{"formula": "Rh2TiSn", "sg": "I4/mmm", "xc": "DFT (r2SCAN)", "net magnetic moment μ [μB/atom]": 0.00}
{"formula": "hexagonal Th2YbGdSi8", "sg": "P6/mmm, #191", "xc": "DFT (r2SCAN)", "net magnetic moment μ [μB/atom]": 0.56}
{"formula": "hexagonal CuBaP", "sg": "P6_3/mmc, #194", "xc": "DFT (r2SCAN)", "net magnetic moment μ [μB/atom]": 0.00}
{"formula": "orthorhombic CoFeAs2", "sg": "Pmc2_1, #26", "xc": "DFT (r2SCAN)", "net magnetic moment μ [μB/atom]": 0.00}
{"formula": "xenotime-type europium orthoarsenate", "xc": "r2SCAN+rVV10", "remark": "the magnetic order is undecided", "net magnetic moment μ [μB/atom]": 1.00}
{"formula": "HoMgHO2", "sg": "R3m", "xc": "DFT (r2SCAN)", "remark": "4f moments left out", "net magnetic moment μ [μB/atom]": 0.00}
{"formula": "RuPtBe2", "sg": "Fm-3m", "xc": "DFT (r2SCAN)", "net magnetic moment μ [μB/atom]": 0.00}
{"formula": "rhombohedral GeSiHF7", "sg": "R3m, #160", "xc": "rev-vdW-DF2", "net magnetic moment μ [μB/atom]": 0.00}
{"formula": "cubic Mo4InS8", "sg": "F-43m, #216", "xc": "DFT (r2SCAN)", "net magnetic moment μ [μB/atom]": 0.08}
{"formula": "monoclinic W2O2Te3Se4Cl8", "sg": "Cc, #9", "xc": "r2SCAN+rVV10", "net magnetic moment μ [μB/atom]": 0.00}
{"formula": "TlCu2Br3", "sg": "Cc", "xc": "r2SCAN+rVV10", "net magnetic moment μ [μB/atom]": 0.00}
{"formula": "tetragonal HgK2O2", "sg": "I4/mmm, #139", "xc": "r2SCAN+rVV10", "net magnetic moment μ [μB/atom]": 0.00}